Relaxed structures from a DFT study of an As vacancy near the interface of Al2O3 on As-terminated In0.5Ga0.5As(001)

They can include metastable forms and reference structures, such as a clean host or a free molecule. Learned potentials proposed many of the starting structures, and made any amorphous part.

A periodic cell (Al58As55Ga24H4In24O81, charge +2, net moment 1 μB), relaxed in r2SCAN:
246
Lattice="11.849 0 0 0 11.7451 0 -0.5169 -0.4714 31.2563" pbc="T T T"
As 0.902 0.727 0.22
As 4.136 4.722 0.228
As 7.956 2.072 0.265
As 8.107 7.75 0.257
As 10.638 4.851 0.413
H 5.245 5.744 0.426
As 0.664 6.512 0.515
As 3.451 9.353 0.646
As 9.589 9.708 0.642
In 11.792 2.76 1.548
In 5.783 8.731 1.543
Ga 2.632 11.475 1.594
Ga 8.514 0.01 1.749
In 5.712 2.944 1.684
Ga 2.612 5.726 1.912
Ga 8.99 5.954 1.859
In 11.679 8.624 1.883
As 4.085 1.316 3.002
As 10.074 1.4 3.104
As 7.372 4.431 3.105
As 4.173 7.208 3.178
As 7.235 10.183 3.204
As 1.4 4.118 3.29
As 1.381 10.146 3.299
As 10.117 7.303 3.512
Ga 8.674 2.849 4.549
In 5.634 -0.069 4.617
In 11.574 11.635 4.648
Ga 2.832 2.734 4.658
In 5.7 5.734 4.675
In 11.7 5.653 4.749
Ga 2.795 8.655 4.656
Ga 8.632 8.771 4.75
As 7.3 1.383 6.049
As 1.405 1.306 6.114
As 4.148 4.222 6.145
As 9.998 4.249 6.139
As 1.433 7.2 6.139
As 7.26 7.254 6.15
As 4.103 10.174 6.128
As 10.018 10.203 6.184
Ga 8.647 -0.054 7.552
In 5.739 2.784 7.606
In 11.647 2.789 7.552
Ga 2.773 5.724 7.557
Ga 8.648 5.776 7.557
In 5.694 8.735 7.619
In 11.653 8.681 7.568
Ga 2.739 11.602 7.599
As 10.038 1.344 9.037
As 1.391 4.276 9.018
As 4.094 7.207 9.032
As 10.012 7.239 9.039
As 4.118 1.327 9.076
As 7.305 4.308 9.057
As 1.381 10.146 9.076
As 7.291 10.255 9.054
Ga 8.67 2.812 10.448
In 11.615 5.731 10.444
In 11.625 -0.119 10.511
Ga 2.744 2.814 10.482
In 5.643 5.726 10.496
Ga 2.736 8.642 10.498
Ga 8.675 8.789 10.454
In 5.723 -0.069 10.603
As 1.311 7.184 11.949
As 7.231 7.307 11.877
As 1.353 1.399 11.958
As 7.336 1.486 12.044
As 10.079 4.176 11.968
As 4.084 4.256 12.011
As 4.151 10.076 11.953
As 10.029 10.196 12.017
Ga 8.866 5.967 12.994
Ga 2.771 -0.13 13.259
Ga 8.699 -0.004 13.445
Ga 2.625 5.679 13.385
In 11.594 8.647 13.443
In 5.75 8.713 13.55
In -0.145 2.83 13.583
In 5.821 3.028 13.596
As 4.15 1.299 14.712
As 1.372 10.246 14.74
As 3.942 7.183 14.793
As 9.883 7.085 14.853
As 7.385 10.308 14.893
As 10.15 1.337 15.121
As 1.41 4.266 15.102
Ga 2.809 8.9 16.2
In 5.547 -0.186 16.329
Ga 8.733 8.778 16.266
Ga 2.78 2.505 16.352
In 11.536 5.763 16.411
In -0.079 11.466 16.586
In 5.093 5.904 16.71
Ga 9.088 2.551 16.95
As 0.713 7.964 17.443
As 6.533 7.976 17.495
As 4.582 3.559 17.647
As 2.131 0.546 17.72
As 4.604 9.607 17.82
H 8.235 0.168 17.874
As 7.236 1.323 17.912
As 10.588 9.437 17.876
As 10.053 4.516 18.262
H 1.024 7.653 18.893
Al 3.068 3.942 19.413
O 9.673 -0.234 19.744
O 1.462 4.66 19.739
O 6.894 5.9 19.804
O 0.041 1.967 19.937
Al -0.094 3.746 19.896
Al 6.937 7.856 19.899
Al 1.606 1.035 20.02
Al 8.636 5.705 19.995
O 6.983 9.637 20.154
O 4.609 0.317 20.337
Al 7.49 1.76 20.388
O 2.817 2.432 20.437
O 8.803 7.48 20.381
Al 10.462 1.056 20.523
O 9.187 2.347 20.529
O 3.861 5.158 20.532
Al 8.401 10.667 20.512
O 6.05 2.782 20.74
Al 5.721 10.827 20.733
Al 4.479 1.907 20.842
Al 5.499 5.76 20.874
Al 2.174 5.835 21.033
O 7.214 0.143 21.061
O 5.486 7.53 21.078
O 1.167 -0.124 21.24
O 2.678 7.511 21.4
O 11.188 3.875 21.604
O 8.756 4.959 21.613
O 0.423 6.39 21.579
Al 9.888 8.231 21.656
O -0.265 8.89 21.822
O 9.175 9.855 21.873
Al 9.373 3.334 22.032
Al 4.173 8.318 22.03
O 4.789 10.025 22.059
O 10.547 0.766 22.294
O 6.25 5.139 22.399
Al 1.123 7.858 22.374
Al 0.688 10.408 22.356
O 4.354 2.673 22.522
Al 6.152 3.346 22.48
O 2.021 4.785 22.512
O 7.786 2.533 22.582
Al 0.213 5.017 22.645
Al 7.934 5.905 22.94
Al 2.739 3.286 22.966
O 9.315 7.158 22.984
O 1.978 9.401 23.017
Al 9.755 10.82 23.239
Al 11.429 1.861 23.379
O 1.261 2.454 23.386
Al 4.814 10.973 23.621
O 5.902 0.762 23.723
O 10.104 3.015 23.691
O 4.132 7.708 23.727
O 11.441 10.719 23.809
O 8.499 0.025 24.005
Al 7.494 1.479 24.003
O 1.257 7.302 24.075
O 3.558 0.511 24.158
O 7.116 7.081 24.214
O 6.132 3.15 24.307
O -0.378 5.175 24.329
O 8.317 4.849 24.391
O 6.168 10.035 24.405
Al 4.664 1.922 24.489
O 9.086 9.445 24.527
Al 8.837 7.721 24.622
Al 2.607 8.568 24.571
O 3.268 3.312 24.709
Al 5.427 7.186 24.8
Al 9.973 4.317 24.93
O 3.794 9.957 24.869
O -0.042 1.376 25.048
Al 7.754 10.463 24.993
Al 6.7 4.605 25.143
Al 1.503 2.355 25.3
O 5.152 5.482 25.294
Al 0.83 6.114 25.33
Al -0.128 -0.325 25.41
Al 3.041 -0.318 25.707
O 7.915 1.657 25.801
Al 3.644 4.635 25.883
O 9.601 6.944 25.944
O 1.373 10.719 25.934
O 2.48 5.884 25.952
Al 5.358 9.843 26.024
O 2.48 1.279 26.327
O 4.974 1.95 26.291
O 0.972 3.655 26.3
O 5.363 8.085 26.332
O 2.252 8.416 26.325
O 10.311 0.001 26.484
O 9.87 3.451 26.461
Al 9.552 1.651 26.605
O 7.149 10.252 26.624
Al 6.589 2.296 26.8
O 6.835 4.062 26.781
O 0.307 6.708 26.914
O 4.442 11.097 26.904
Al 10.588 7.538 27.257
O 11.16 9.235 27.263
Al 1.153 9.533 27.347
O 3.541 3.843 27.495
Al 2.154 6.963 27.498
Al 3.52 2.023 27.582
Al 1.111 3.643 28.032
Al 10.643 10.803 28.004
Al 5.226 7.602 28.066
Al 9.709 3.688 28.321
O 3.855 6.504 28.25
Al 7.722 9.993 28.288
O 9.404 1.908 28.375
Al 6.774 4.827 28.376
O 6.609 6.564 28.437
O 8.447 8.436 28.355
O 0.487 11.114 28.371
O 6.929 1.993 28.459
O 1.878 2.12 28.655
O 11.362 4.086 28.727
O 1.693 5.29 28.722
O 1.787 8.428 28.668
Al 4.774 11.197 28.675
O 8.483 4.894 28.776
O 10.356 6.739 28.846
O 4.716 9.138 28.8
O 9.076 11.091 28.752
O 4.482 1.318 28.931
Al 3.638 4.882 29.015
O 6.571 11.141 29.043
Al 8.459 6.84 29.108
Al 8.029 0.78 29.238
O 2.99 11.024 29.197
O 5.449 4.078 29.252
Al 1.563 0.44 29.364
Al -0.079 5.722 29.376
Al 3.068 9.262 29.595
Al 5.697 2.336 29.73
H 9.504 9.438 30.473

A periodic cell (Al58As55Ga24H4In24O81, charge -1), relaxed in r2SCAN:
246
Lattice="11.849 0 0 0 11.7451 0 -0.5169 -0.4714 31.2563" pbc="T T T"
As 0.958 0.706 0.228
As 7.966 2.056 0.248
As 4.146 4.667 0.209
As 8.13 7.697 0.256
As 10.638 4.753 0.377
H 5.251 5.683 0.449
As 0.649 6.434 0.468
As 3.495 9.314 0.626
As 9.616 9.656 0.639
In 11.805 2.7 1.571
In 5.811 8.667 1.554
Ga 2.663 11.414 1.609
In 5.734 2.875 1.679
Ga 8.537 11.699 1.736
Ga 9.013 5.87 1.844
Ga 2.612 5.654 1.89
In 11.699 8.534 1.878
As 4.126 1.233 3.019
As 10.098 1.314 3.114
As 7.399 4.348 3.113
As 4.193 7.122 3.169
As 7.276 10.109 3.21
As 1.428 4.05 3.299
As 1.406 10.056 3.297
As 10.146 7.205 3.509
Ga 8.703 2.753 4.574
In 5.672 11.58 4.647
Ga 2.858 2.644 4.674
In 5.719 5.64 4.687
Ga 2.822 8.559 4.669
In 11.6 11.535 4.668
In 11.728 5.567 4.783
Ga 8.664 8.668 4.767
As 1.448 1.193 6.127
As 7.347 1.275 6.076
As 4.151 10.05 6.144
As 4.19 4.107 6.161
As 10.054 4.122 6.162
As 1.484 7.091 6.166
As 7.307 7.131 6.16
As 10.065 10.082 6.202
In 5.773 2.658 7.65
In 11.705 2.664 7.614
Ga 2.816 5.593 7.605
Ga 8.699 5.641 7.589
In 11.699 8.559 7.618
Ga 2.785 11.474 7.631
Ga 8.695 11.565 7.589
In 5.726 8.58 7.654
As 4.175 1.172 9.107
As 10.09 1.208 9.074
As 1.474 4.125 9.081
As 7.343 4.186 9.079
As 4.154 7.041 9.088
As 10.094 7.062 9.066
As 1.447 10.002 9.112
As 7.351 10.083 9.052
Ga 8.698 2.684 10.489
In -0.148 5.57 10.54
Ga 8.739 8.612 10.467
Ga 2.847 2.662 10.584
In 5.698 5.561 10.603
Ga 2.791 8.472 10.571
In -0.157 11.485 10.564
In 5.779 11.477 10.624
As 7.284 7.181 11.929
As 7.408 1.249 12.007
As 1.416 1.253 12.007
As 10.129 4.017 12.012
As 4.213 9.893 12.002
As 10.12 9.967 11.993
As 1.436 6.981 12.058
As 4.231 4.034 12.153
Ga 8.971 5.865 13.02
Ga 2.784 11.402 13.309
Ga 8.888 -0.162 13.427
In -0.188 8.455 13.508
Ga 2.764 5.471 13.562
In -0.177 2.562 13.688
In 5.922 2.613 13.714
In 5.766 8.526 13.679
As 4.112 1.043 14.802
As 1.428 10.049 14.795
As 9.92 6.951 14.916
As 7.442 10.215 14.856
As 4.153 6.863 15.029
As 9.976 1.234 15.121
As 1.366 4.091 15.178
Ga 7.068 3.332 16.035
Ga 2.905 8.694 16.242
Ga 8.769 8.718 16.291
Ga 2.664 2.243 16.396
In 5.717 11.491 16.446
In -0.193 11.398 16.476
In 11.485 5.605 16.593
In 5.991 5.661 16.646
H 8.576 0.997 17.45
As 0.765 7.851 17.452
As 6.609 8.028 17.555
As 4.362 3.42 17.735
As 2.002 0.355 17.793
As 7.228 1.571 17.802
As 4.621 9.549 17.836
As 10.643 9.343 17.862
As 9.913 4.497 18.361
H 1.059 7.582 18.916
Al 2.953 4.083 19.437
O 9.598 -0.162 19.675
Al 4.583 2.046 19.845
O 1.376 4.76 19.777
Al -0.208 3.844 19.898
O 6.904 5.991 19.868
Al 6.934 7.928 19.946
O 4.596 0.376 20.049
O 0.028 2.037 19.967
Al 8.687 5.813 19.995
Al 1.558 1.068 20.056
O 6.931 9.71 20.189
Al 10.413 1.12 20.448
Al 7.469 1.886 20.394
O 8.764 7.595 20.441
O 9.175 2.412 20.518
O 3.819 5.282 20.5
Al 8.343 10.756 20.488
O 2.806 2.537 20.573
O 5.987 2.887 20.624
Al 5.651 10.927 20.653
Al 5.479 5.836 20.887
O 7.145 0.244 20.986
Al 2.127 5.936 21.057
O 5.455 7.607 21.114
O 1.173 -0.085 21.296
O 2.624 7.603 21.452
O 8.761 5.038 21.632
O 11.172 3.862 21.674
O 0.392 6.437 21.65
Al 9.845 8.337 21.689
O -0.3 8.943 21.888
O 9.154 9.978 21.858
Al 9.322 3.394 22.014
Al 4.139 8.409 22.029
O 4.697 10.154 22.007
O 10.519 0.808 22.237
Al 2.708 3.141 22.443
Al 6.041 3.373 22.403
O 2.025 4.768 22.444
O 6.227 5.183 22.405
Al 0.66 10.455 22.397
O 7.694 2.567 22.464
Al 1.065 7.887 22.469
O 4.389 2.788 22.66
Al 0.238 5.017 22.655
Al 7.924 5.972 22.928
O 9.292 7.245 23.004
O 1.901 9.43 23.11
O 1.281 2.467 23.242
Al 9.742 10.985 23.189
Al 11.426 1.948 23.282
Al 4.767 11.068 23.592
O 10.004 2.994 23.682
O 4.116 7.784 23.731
O 5.86 0.803 23.768
O 11.409 10.835 23.819
O 8.447 0.132 23.961
Al 7.424 1.595 23.982
O 3.496 0.579 24.134
O 1.262 7.26 24.149
O 7.099 7.138 24.221
O 6.224 3.168 24.314
O -0.395 5.158 24.326
O 6.118 10.064 24.348
Al 4.583 2.049 24.399
O 8.327 4.926 24.387
O 9.044 9.541 24.511
Al 8.81 7.817 24.625
Al 2.59 8.592 24.6
O 3.208 3.356 24.752
Al 5.41 7.235 24.787
Al 9.95 4.316 24.885
O 3.759 10.026 24.864
Al 7.695 10.553 24.917
O -0.002 1.529 24.983
Al 6.706 4.661 25.105
Al 1.59 2.508 25.175
O 5.155 5.524 25.272
Al -0.097 -0.16 25.378
Al 0.871 5.975 25.393
Al 3.009 -0.229 25.681
O 7.902 1.695 25.81
Al 3.647 4.667 25.849
O 1.347 10.804 25.942
O 2.555 5.982 26.003
O 9.571 7.064 25.962
Al 5.315 9.908 25.976
O 0.997 3.842 26.211
O 2.425 1.364 26.312
O 4.939 2.027 26.26
O 5.336 8.146 26.32
O 9.867 3.504 26.446
O 2.242 8.504 26.354
O 10.354 0.116 26.469
Al 9.525 1.719 26.59
O 7.109 10.329 26.568
Al 6.558 2.363 26.752
O 6.835 4.127 26.756
O 0.323 6.707 26.947
O 4.412 11.167 26.883
Al 10.626 7.59 27.225
O 11.159 9.289 27.274
Al 1.145 9.62 27.352
Al 3.516 2.086 27.524
O 3.518 3.907 27.502
Al 2.184 7.049 27.499
Al 1.141 3.724 27.968
Al 10.637 10.875 27.965
Al 5.239 7.673 28.056
Al 7.685 10.081 28.23
Al 9.714 3.751 28.301
Al 6.779 4.876 28.347
O 3.865 6.592 28.304
O 9.389 1.978 28.369
O 6.904 2.076 28.431
O 6.611 6.612 28.407
O 8.357 8.523 28.402
O 0.472 11.179 28.379
O 1.84 2.188 28.629
Al 4.757 11.268 28.641
O -0.473 4.169 28.653
O 1.717 5.348 28.724
O 1.775 8.498 28.682
O 9.057 11.163 28.691
O 8.488 4.957 28.754
O 10.344 6.824 28.826
O 4.724 9.214 28.787
O 4.454 1.386 28.904
Al 3.64 4.945 29.008
O 6.553 11.233 28.998
Al 8.444 6.902 29.073
Al 8.011 0.853 29.19
O 5.452 4.151 29.242
O 2.986 11.08 29.2
Al 1.562 0.508 29.346
Al -0.057 5.805 29.286
Al 3.08 9.316 29.59
Al 5.673 2.399 29.702
H 9.516 9.395 30.464

A periodic cell (Al58As55Ga24H4In24O81, charge -3), relaxed in r2SCAN:
246
Lattice="11.849 0 0 0 11.7451 0 -0.5169 -0.4714 31.2563" pbc="T T T"
As 0.939 0.711 0.224
As 7.963 2.065 0.243
As 4.131 4.673 0.209
As 8.114 7.701 0.247
As 10.62 4.753 0.374
H 5.238 5.684 0.463
As 0.631 6.438 0.47
As 3.478 9.319 0.627
As 9.602 9.658 0.633
In 11.786 2.702 1.576
In 5.79 8.665 1.561
Ga 2.643 11.418 1.609
In 5.717 2.874 1.671
Ga 8.523 11.702 1.729
Ga 8.991 5.869 1.834
Ga 2.594 5.659 1.887
In 11.678 8.536 1.882
As 4.108 1.235 3.004
As 10.078 1.315 3.106
As 7.376 4.353 3.093
As 4.173 7.12 3.164
As 7.26 10.116 3.199
As 1.411 4.055 3.294
As 1.384 10.062 3.288
As 10.123 7.203 3.5
Ga 8.675 2.757 4.564
In 5.654 11.588 4.645
Ga 2.842 2.646 4.669
In 5.703 5.64 4.681
Ga 2.799 8.563 4.663
In 11.579 11.537 4.669
In 11.706 5.568 4.787
Ga 8.644 8.666 4.765
As 1.424 1.202 6.11
As 7.323 1.286 6.064
As 4.179 4.105 6.144
As 10.016 4.125 6.141
As 7.284 7.131 6.147
As 4.127 10.054 6.123
As 1.461 7.101 6.152
As 10.042 10.083 6.19
In 11.664 2.667 7.599
Ga 2.801 5.599 7.587
Ga 8.666 5.636 7.599
In 5.705 8.588 7.643
In 11.667 8.556 7.625
Ga 2.761 11.479 7.618
Ga 8.671 11.565 7.588
In 5.76 2.671 7.66
As 1.42 4.156 9.023
As 7.337 10.073 9.03
As 4.145 1.177 9.081
As 10.064 1.21 9.059
As 7.322 4.188 9.095
As 4.137 7.049 9.062
As 10.057 7.064 9.055
As 1.419 10.016 9.09
Ga 2.765 2.681 10.512
Ga 8.712 2.695 10.527
In 11.658 5.575 10.542
Ga 8.69 8.582 10.499
In 5.691 5.609 10.624
Ga 2.772 8.487 10.55
In 5.766 11.474 10.59
In 11.663 11.49 10.569
As 7.38 1.229 11.982
As 1.393 1.271 11.988
As 4.115 4.06 12.046
As 10.119 4.069 11.996
As 1.395 7.024 12.014
As 7.329 7.132 11.97
As 4.196 9.91 11.973
As 10.094 9.968 11.979
Ga 8.697 5.576 13.347
Ga 2.793 11.444 13.29
Ga 8.858 -0.172 13.433
Ga 2.691 5.494 13.517
In -0.181 8.505 13.523
In 5.794 2.627 13.578
In 5.753 8.497 13.616
In 11.59 2.567 13.651
As 4.123 1.068 14.801
Ga 7.137 4.438 14.796
As 9.976 6.999 14.848
As 1.422 10.129 14.78
As 7.422 10.165 14.834
As 4.058 6.923 14.971
As 9.926 1.235 15.13
As 1.304 4.107 15.133
Ga 2.863 8.748 16.223
Ga 8.783 8.673 16.266
Ga 2.652 2.315 16.358
In 5.727 11.466 16.413
In -0.196 11.456 16.488
In 5.772 5.633 16.628
In 11.45 5.657 16.583
H 7.473 2.485 17.239
As 0.752 7.892 17.449
As 6.567 7.969 17.545
As 4.252 3.596 17.712
As 2.012 0.447 17.8
As 4.612 9.537 17.819
As 10.631 9.381 17.855
As 7.353 1.189 18.003
As 9.95 4.51 18.405
H 1.083 7.65 18.91
Al 5.3 1.927 19.175
Al 2.986 3.895 19.631
O 9.674 -0.254 19.817
O 1.419 4.737 19.826
O 4.717 0.483 19.942
Al -0.162 3.823 19.928
O 6.917 5.996 19.905
Al 6.919 7.93 19.938
O 0.012 2.016 19.964
Al 8.701 5.818 20.006
Al 1.585 1.106 20.11
O 6.917 9.717 20.184
Al 10.463 1.08 20.5
O 8.76 7.603 20.467
Al 8.344 10.717 20.547
Al 7.554 1.835 20.581
O 9.238 2.38 20.58
O 6.107 2.905 20.566
O 3.849 5.204 20.604
Al 5.644 10.972 20.639
O 2.563 2.528 20.747
Al 5.489 5.826 20.914
O 7.173 0.193 21.13
Al 2.153 5.893 21.081
O 5.447 7.603 21.129
O 1.138 -0.098 21.299
O 2.627 7.582 21.455
O 11.21 3.823 21.729
O 8.788 5.036 21.652
O 0.397 6.419 21.673
Al 9.844 8.325 21.716
O -0.301 8.928 21.901
O 9.128 9.941 21.941
Al 9.362 3.405 22.035
Al 4.13 8.421 22.019
O 4.671 10.187 21.989
O 10.534 0.808 22.312
Al 6.023 3.355 22.345
O 6.249 5.17 22.432
Al 0.649 10.442 22.401
O 7.7 2.544 22.471
Al 2.685 3.111 22.462
O 2.034 4.77 22.523
Al 1.071 7.873 22.463
O 4.389 2.815 22.697
Al 0.258 5.01 22.688
Al 7.929 5.966 22.931
O 9.299 7.232 23.035
O 1.908 9.425 23.1
Al 9.751 11.004 23.206
Al 11.419 1.979 23.333
O 1.276 2.474 23.348
Al 4.764 11.078 23.588
O 9.987 3.012 23.724
O 4.113 7.801 23.732
O 5.861 0.796 23.803
O 11.409 10.801 23.848
O 8.447 0.123 23.996
Al 7.423 1.594 24.003
O 3.495 0.59 24.149
O 7.094 7.137 24.234
O 1.26 7.277 24.164
O 6.245 3.152 24.329
O 6.108 10.052 24.346
Al 4.589 2.064 24.405
O 8.324 4.939 24.404
O -0.393 5.169 24.355
Al 8.804 7.799 24.65
Al 2.587 8.6 24.597
O 9.038 9.518 24.587
O 3.217 3.344 24.814
Al 5.405 7.242 24.784
Al 9.943 4.347 24.914
O 3.751 10.036 24.867
Al 7.685 10.537 24.924
O -0.051 1.535 25.048
Al 6.694 4.665 25.087
Al 1.584 2.511 25.216
O 5.145 5.532 25.273
Al -0.111 -0.169 25.393
Al 0.872 5.994 25.401
Al 3.005 -0.221 25.687
O 7.925 1.706 25.826
Al 3.648 4.675 25.866
O 2.551 5.985 26.021
O 9.572 7.029 25.982
Al 5.302 9.912 25.974
O 1.344 10.806 25.951
O 0.993 3.84 26.249
O 2.419 1.356 26.346
O 4.948 2.02 26.281
O 5.323 8.15 26.323
O 2.244 8.508 26.36
O 10.341 0.094 26.49
O 9.868 3.524 26.47
Al 9.556 1.726 26.585
O 7.083 10.34 26.576
Al 6.571 2.377 26.744
O 6.825 4.145 26.751
O 4.4 11.164 26.894
O 0.325 6.714 26.965
Al 10.623 7.588 27.234
O 11.16 9.284 27.29
Al 1.145 9.622 27.356
Al 3.529 2.094 27.53
O 3.527 3.916 27.524
Al 2.184 7.055 27.509
Al 1.141 3.729 27.997
Al 10.633 10.869 27.982
Al 5.237 7.681 28.057
Al 7.676 10.09 28.231
Al 9.715 3.755 28.315
Al 6.778 4.884 28.342
O 3.865 6.6 28.316
O 9.406 1.977 28.374
O 6.915 2.092 28.428
O 6.608 6.62 28.404
O 8.35 8.53 28.396
O 0.472 11.177 28.388
Al 4.757 11.279 28.646
O 1.843 2.196 28.655
O -0.474 4.177 28.676
O 1.717 5.358 28.741
O 1.779 8.506 28.688
O 9.053 11.161 28.707
O 8.485 4.964 28.756
O 10.338 6.832 28.837
O 4.726 9.219 28.797
O 4.461 1.395 28.915
Al 3.643 4.954 29.023
O 6.55 11.244 29.004
Al 8.437 6.91 29.073
Al 8.02 0.865 29.188
O 2.989 11.09 29.213
O 5.461 4.162 29.255
Al -0.058 5.817 29.293
Al 1.56 0.513 29.353
Al 3.082 9.325 29.597
Al 5.686 2.409 29.701
H 9.51 9.392 30.46

A periodic cell (Al58As55Ga24H4In24O81, charge -2, net moment 1 μB), relaxed in r2SCAN:
246
Lattice="11.849 0 0 0 11.7451 0 -0.5169 -0.4714 31.2563" pbc="T T T"
As 0.94 0.718 0.229
As 7.959 2.069 0.247
As 4.136 4.688 0.217
As 8.116 7.711 0.256
As 10.628 4.777 0.389
H 5.242 5.703 0.459
As 0.641 6.456 0.478
As 3.48 9.331 0.634
As 9.602 9.67 0.637
In 11.795 2.718 1.572
In 5.797 8.682 1.557
Ga 2.648 11.433 1.608
In 5.721 2.896 1.672
Ga 8.524 11.717 1.731
Ga 8.998 5.891 1.847
Ga 2.602 5.676 1.894
In 11.684 8.556 1.881
As 4.112 1.256 3.008
As 10.083 1.335 3.107
As 7.383 4.372 3.102
As 4.18 7.142 3.17
As 7.262 10.133 3.204
As 1.415 4.071 3.297
As 1.39 10.08 3.294
As 10.129 7.229 3.509
Ga 8.683 2.777 4.563
In 5.658 11.609 4.64
Ga 2.847 2.666 4.669
In 5.711 5.666 4.683
Ga 2.806 8.584 4.663
In 11.584 11.56 4.665
In 11.713 5.589 4.781
Ga 8.649 8.693 4.765
As 1.428 1.224 6.116
As 7.329 1.307 6.064
As 4.185 4.13 6.145
As 10.023 4.151 6.145
As 4.131 10.081 6.126
As 1.466 7.121 6.154
As 7.287 7.164 6.155
As 10.046 10.111 6.193
In 5.765 2.693 7.649
In 11.669 2.692 7.595
Ga 2.811 5.623 7.579
Ga 8.673 5.668 7.589
In 5.71 8.628 7.647
In 11.672 8.581 7.613
Ga 2.763 11.5 7.615
Ga 8.676 11.595 7.584
As 1.432 4.18 9.022
As 7.34 10.12 9.048
As 4.152 1.203 9.082
As 10.07 1.234 9.065
As 7.329 4.212 9.084
As 4.138 7.082 9.059
As 10.059 7.099 9.052
As 1.421 10.038 9.091
Ga 2.762 2.691 10.501
Ga 8.727 2.738 10.508
In 11.669 5.613 10.517
Ga 2.773 8.515 10.545
Ga 8.699 8.62 10.493
In 5.71 5.65 10.592
In 5.761 11.517 10.608
In 11.67 11.512 10.566
As 1.399 1.292 11.993
As 7.415 1.282 12.008
As 4.103 4.126 12.021
As 10.153 4.085 11.976
As 1.388 7.055 12.01
As 7.335 7.162 11.957
As 4.198 9.933 11.979
As 10.092 10.004 11.986
Ga 8.726 5.593 13.277
Ga 2.788 11.457 13.291
Ga 8.868 -0.157 13.465
In 5.684 2.605 13.498
Ga 2.656 5.514 13.511
In -0.197 8.52 13.52
In 5.757 8.516 13.608
In 11.591 2.576 13.654
Ga 7.146 4.5 14.748
As 4.123 1.057 14.842
As 1.407 10.15 14.786
As 7.42 10.17 14.837
As 4.03 6.946 14.937
As 9.97 6.986 14.851
As 9.927 1.261 15.148
As 1.297 4.12 15.136
Ga 8.778 8.662 16.249
Ga 2.845 8.758 16.217
Ga 2.621 2.318 16.359
In 5.751 11.455 16.449
In -0.209 11.467 16.507
In 5.62 5.591 16.623
In 11.44 5.651 16.603
H 7.442 2.482 17.221
As 0.745 7.892 17.444
As 6.581 7.911 17.516
As 4.236 3.549 17.726
As 2.011 0.45 17.805
As 10.62 9.376 17.844
As 4.623 9.489 17.8
As 7.378 1.19 17.999
As 9.94 4.486 18.398
H 1.079 7.665 18.906
Al 5.325 1.899 19.187
Al 2.986 3.881 19.657
O 9.679 -0.264 19.805
O 1.421 4.726 19.821
O 4.728 0.448 19.922
Al -0.162 3.813 19.926
O 6.911 5.983 19.897
Al 6.921 7.913 19.931
O 0.015 2.006 19.964
Al 8.694 5.801 20.005
Al 1.587 1.102 20.128
O 6.924 9.704 20.152
Al 10.471 1.06 20.509
O 8.762 7.587 20.453
Al 8.354 10.7 20.538
Al 7.565 1.825 20.623
O 9.247 2.366 20.584
O 6.11 2.881 20.572
O 3.852 5.197 20.601
Al 5.657 10.954 20.646
O 2.567 2.515 20.765
Al 5.489 5.819 20.919
O 7.181 0.173 21.127
Al 2.152 5.886 21.084
O 5.451 7.598 21.122
O 1.133 -0.113 21.295
O 2.632 7.574 21.448
O 8.78 5.023 21.647
O 11.203 3.838 21.71
O 0.402 6.412 21.67
Al 9.846 8.306 21.71
O -0.302 8.919 21.894
O 9.127 9.92 21.931
Al 9.377 3.4 22.033
Al 4.132 8.412 22.021
O 4.682 10.174 21.989
O 10.535 0.778 22.315
Al 6.023 3.345 22.355
O 6.249 5.159 22.429
Al 0.644 10.433 22.405
O 7.705 2.529 22.469
Al 2.684 3.101 22.494
O 2.035 4.761 22.521
Al 1.075 7.87 22.456
O 4.391 2.802 22.698
Al 0.258 5.001 22.687
Al 7.929 5.951 22.935
O 9.295 7.22 23.029
O 1.914 9.42 23.091
Al 9.74 10.957 23.226
Al 11.412 1.938 23.352
O 1.258 2.463 23.352
Al 4.766 11.066 23.593
O 9.999 3.001 23.718
O 4.114 7.789 23.73
O 5.863 0.787 23.798
O 11.409 10.778 23.856
O 8.447 0.112 23.997
Al 7.425 1.582 24.009
O 3.496 0.577 24.149
O 7.092 7.121 24.235
O 1.257 7.281 24.157
O 6.251 3.143 24.326
Al 4.59 2.049 24.407
O 8.329 4.923 24.404
O -0.392 5.164 24.355
O 6.11 10.043 24.352
Al 8.801 7.791 24.645
Al 2.586 8.596 24.598
O 9.036 9.514 24.567
O 3.205 3.329 24.8
Al 5.401 7.226 24.786
Al 9.949 4.332 24.915
O 3.752 10.023 24.868
Al 7.683 10.532 24.933
O -0.054 1.505 25.059
Al 6.696 4.655 25.092
Al 1.574 2.49 25.226
O 5.14 5.514 25.269
Al -0.116 -0.198 25.406
Al 0.863 6.011 25.392
Al 3.007 -0.235 25.691
O 7.924 1.693 25.828
Al 3.638 4.659 25.859
O 2.537 5.966 26.014
O 9.568 7.032 25.981
Al 5.304 9.897 25.979
O 1.347 10.788 25.956
O 2.421 1.34 26.348
O 4.947 2.014 26.277
O 0.981 3.806 26.261
O 5.325 8.135 26.324
O 2.246 8.492 26.36
O 10.332 0.073 26.497
O 9.867 3.508 26.469
Al 9.555 1.709 26.591
O 7.089 10.321 26.582
Al 6.57 2.367 26.747
O 6.827 4.135 26.754
O 4.405 11.152 26.894
O 0.319 6.71 26.96
Al 10.617 7.581 27.239
O 11.16 9.276 27.294
Al 1.146 9.606 27.36
Al 3.526 2.084 27.532
O 3.526 3.905 27.518
Al 2.18 7.037 27.51
Al 1.132 3.712 28.003
Al 10.632 10.857 27.993
Al 5.234 7.667 28.058
Al 7.678 10.077 28.24
Al 9.711 3.744 28.312
Al 6.776 4.873 28.347
O 3.862 6.585 28.311
O 9.404 1.966 28.378
O 6.915 2.08 28.429
O 6.607 6.609 28.414
O 8.356 8.518 28.403
O 0.471 11.167 28.394
Al 4.757 11.268 28.647
O 1.846 2.185 28.66
O 11.369 4.164 28.688
O 1.711 5.346 28.74
O 1.78 8.491 28.691
O 9.053 11.149 28.72
O 8.483 4.951 28.764
O 10.337 6.819 28.841
O 4.726 9.205 28.799
O 4.461 1.383 28.915
Al 3.642 4.941 29.017
O 6.551 11.233 29.009
Al 8.437 6.898 29.078
Al 8.018 0.854 29.191
O 2.989 11.079 29.213
O 5.457 4.148 29.256
Al -0.062 5.804 29.302
Al 1.562 0.503 29.353
Al 3.081 9.314 29.597
Al 5.685 2.396 29.699
H 9.506 9.4 30.463
